Calculated properties

HSE06 on r²SCAN+rVV10 geometries gives a freestanding (110)-oriented tetragonal HfO2 (P42/nmc) thin film with a thickness of 6 cation layers (indexed on a 3.6 × 3.6 × 5.2 Å cell, with 1 HF taken up on each face per 26 Å² cell) (remark: not checked against measurements) an energy of the crystal that it was cut from relative to the bulk monoclinic (P21/c) phase of 154.7 meV per cation. HSE06 on r²SCAN+rVV10 geometries gives a free-standing (100) slab of nonpolar orthorhombic (Pbcn) ZrO2 with 6 cation layers (indexed on a 5.0 × 5.6 × 5.2 Å cell, bare) (remark: not checked against measurements) an energy of the crystal that it was cut from relative to the bulk monoclinic (P21/c) phase of 112.1 meV per cation. LDA on r²SCAN+rVV10 geometries predicts that a freestanding (110)-oriented tetragonal Hf0.5Zr0.5O2 (P42/nmc) thin film with a thickness of 6 cation layers (indexed on a 3.6 × 3.6 × 5.2 Å cell, Hf and Zr in alternate planes, with 1 HF taken up on each face per 26 Å² cell) (remark: not checked against measurements) has an energy of the crystal that it was cut from relative to the bulk monoclinic (P21/c) phase of 84.7 meV per cation.